Simulation summary

At the r2SCAN+rVV10 level, monoclinic CsSc3S5 (C2/m) shows a magnetic moment of 0.00 μB per atom.